Calculated properties

We ran harmonic transition-state theory on optB88-vdW//rev-vdW-DF2 on the Cl-elimination step SiCl₃N(C(CH₃)(NCH₃))(CH₃)(ad) → SiCl₂N(C(CH₃)(NCH₃))(CH₃)(ad) + Cl(ad) on the Co/Si termination of CoSi₂(110) (remark: the same calculation in rev-vdW-DF2 missed its lab check on barriers; the saddle is mainly another motion than the bond's breaking) and found that its log₁₀(k_−1/s⁻¹), reverse step, per site with θ = 1 for each reacting adsorbate, T = 300 °C is -2.6 and its log10 of the reactive uptake coefficient per gas-surface collision at T = 300 °C is -4.6.

When Si₂H₆* → 2 SiH₃* at the Si-terminated NbSi₂(101̄2) surface covered beforehand by 3.9 N(CH₃)₂ per square nanometre (in-plane cell area 1.53 nm²) is calculated with harmonic transition-state theory on r²SCAN+rVV10//rev-vdW-DF2 (remark: the same calculation in rev-vdW-DF2 missed its lab check on clean surfaces' barriers; the layer rearranges into a higher form than its reference, and a lower one may exist; an earlier saddle may be higher), the log₁₀(k_−1/s⁻¹), reverse step, per site with θ = 1 for each reacting adsorbate, T = 300 °C is 7.3 and the log10 of the unblocked reaction probability per gas-surface encounter at 300 °C (no blocking by the layer) is -1.6.

When Hf(NH₃)Cl₂* → Hf(NH₃)Cl* + Cl* on Hf/N-terminated HfN(100) is calculated with harmonic transition-state theory on optB88-vdW//rev-vdW-DF2 (remark: the same calculation in rev-vdW-DF2 missed its lab check on barriers; a lower minimum than the products' lies just after the saddle), the log₁₀(k_−1/s⁻¹), reverse step, per site with θ = 1 for each reacting adsorbate, T = 300 °C is 10.9.

We ran harmonic transition-state theory on optB88-vdW//rev-vdW-DF2 on the reaction H2O* + F* → HF* + OH* on Rh(100) (remark: the same calculation in rev-vdW-DF2 missed its lab check on barriers; no saddle was found on the path) and found that its log₁₀(k_−1/s⁻¹), reverse step, per site with θ = 1 for each reacting adsorbate, T = 300 °C is 13.1.

When the reaction AlH(CH3)2* → AlH(CH3)* + CH3* on Al/Co-terminated CoAl(110) precovered with 6.6 Cl per nm² (0.91 nm² cell) is calculated with harmonic transition-state theory on RPBE//rev-vdW-DF2 (remark: a bond is so stretched that an adsorbate may be little more than its pieces; an adsorbed state may be short-lived; the barrier may be too high, as the path starts above the reactants' lowest state; further bonds break past the saddle), the log₁₀(k_−1/s⁻¹), reverse step, per site with θ = 1 for each reacting adsorbate, T = 300 °C is 6.6.

When the reaction Ti(Cp)* → Ti* + (Cp)* on Si/Ti-terminated Ti5Si3(0001) is calculated with harmonic transition-state theory on RPBE//rev-vdW-DF2 (remark: the program warned about an electronic state), the log₁₀(k_−1/s⁻¹), reverse step, per site with θ = 1 for each reacting adsorbate, T = 300 °C is 7.0.

We ran harmonic transition-state theory on r²SCAN+rVV10//rev-vdW-DF2 on the reaction Mo(C6H6)2* + O* → Mo(cyclo[CCHCHCHCHCH])(C6H6)* + OH* on Mo(110) (remark: the same calculation in rev-vdW-DF2 missed its lab check on barriers; an adsorbate's ring lies on the surface, and has nearly left its metal) and found that its log₁₀(k_−1/s⁻¹), reverse step, per site with θ = 1 for each reacting adsorbate, T = 300 °C is -22.4.

When the elementary step HCOOH* → HCO* + OH* on the Ru(0001) surface precovered by cyclohexa-1,3-diene (1.9 per nm²) (1.59 nm² cell, chd: 1,3-cyclohexadiene) is calculated with harmonic transition-state theory on RPBE//rev-vdW-DF2 (remark: an adsorbed state may be short-lived), the log₁₀(k_−1/s⁻¹), reverse step, per site with θ = 1 for each reacting adsorbate, T = 300 °C is 4.7.

When Si₃H₈(ads) → SiH₃SiHSiH₃(ads) + H(ads) on Si-terminated tetragonal MoSi₂(112), (CH₃)₃CN-precovered at 2.4 nm⁻² (in-plane cell area 1.65 nm²) is calculated with harmonic transition-state theory on r²SCAN+rVV10//rev-vdW-DF2 (remark: the same calculation in rev-vdW-DF2 missed its lab check on clean surfaces' barriers; the layer rearranges into a higher form than its reference, and a lower one may exist; the barrier may be too low, as DFT didn't follow the whole path), the log₁₀(k_−1/s⁻¹), reverse step, per site with θ = 1 for each reacting adsorbate, T = 300 °C is -3.3.

When the dissociation of Si₃H₈* into SiH₃SiH₂* and SiH₃* on the Si-terminated Mo₃Si(110) slab precovered by PF₃ at 3.7 per nm² (in-plane cell area 1.35 nm²) is calculated with harmonic transition-state theory on RPBE//rev-vdW-DF2 (remark: the layer rearranges into a higher form than its reference, and a lower one may exist), the log₁₀(k_−1/s⁻¹), reverse step, per site with θ = 1 for each reacting adsorbate, T = 300 °C is -3.1 and the log10 of the unblocked reaction probability per gas-surface encounter at 300 °C (no blocking by the layer) is -22.6.

When the cleavage of one H atom from adsorbed SiH₃Br to form SiH₂Br* and H* on the Sc/Si termination of ScSi(010) (axes chosen so that c < a < b) is calculated with harmonic transition-state theory on RPBE//rev-vdW-DF2 (remark: a bond is so stretched that an adsorbate may be little more than its pieces; it probably has a faster way to split; no saddle was found on the path), the log₁₀(k_−1/s⁻¹), reverse step, per site with θ = 1 for each reacting adsorbate, T = 300 °C is 7.4.

We ran harmonic transition-state theory on RPBE//rev-vdW-DF2 on the reaction OH* → H* + O* on Si-terminated tetragonal WSi₂(112) precovered with 14.5 O per nm² (in-plane cell area 1.24 nm²) (remark: the surface itself rearranges; the layer rearranges into a lower form than its reference; the layer rearranges into a higher form than its reference, and a lower one may exist; the layer has a lower arrangement that the search missed; may include a further rebuilding of the surface) and found that its log₁₀(k_−1/s⁻¹), reverse step, per site with θ = 1 for each reacting adsorbate, T = 300 °C is -5.0.

When the dissociation of adsorbed SiH₃SiHSiH₃ to adsorbed SiH₃SiH and SiH₃ on Si-terminated TiSi(210) (lattice constants b < c < a) is calculated with harmonic transition-state theory on RPBE//rev-vdW-DF2, the log₁₀(k_−1/s⁻¹), reverse step, per site with θ = 1 for each reacting adsorbate, T = 300 °C is 10.0.

When the conversion of H₂O* + O* into 2 OH* on the Ir(100) slab is calculated with harmonic transition-state theory on optB88-vdW//rev-vdW-DF2 (remark: the same calculation in rev-vdW-DF2 missed its lab check on barriers; a lower minimum than the products' lies just after the saddle), the log₁₀(k_−1/s⁻¹), reverse step, per site with θ = 1 for each reacting adsorbate, T = 300 °C is 10.8.

When the reaction Hf(cyclo[CCHCHCHCH])(N(CH3)2)3* → Hf(N(CH3)2)3* + cyclo[CCHCHCHCH]* on Si-terminated HfSi(210) (axes b < c < a) is calculated with harmonic transition-state theory on RPBE//rev-vdW-DF2, the log₁₀(k_−1/s⁻¹), reverse step, per site with θ = 1 for each reacting adsorbate, T = 300 °C is -2.6.

We ran harmonic transition-state theory on rev-vdW-DF2 on the elementary step SiH₄* → SiH₃* + H* on the Co/Si-terminated CoSi(100) surface precovered by 0.6 iPr-dad nm⁻² (1.56 nm² cell, iPr-dad: 1,4-diisopropyl-1,4-diazabutadiene) (remark: this method missed its lab check on clean surfaces' barriers; the saddle has no imaginary mode on a rigid slab; the saddle is mainly another motion than the bond's breaking) and found that its log₁₀(k_−1/s⁻¹), reverse step, per site with θ = 1 for each reacting adsorbate, T = 300 °C is 6.8 and its log10 of the unblocked reaction probability per gas-surface encounter at 300 °C (no blocking by the layer) is 0.0.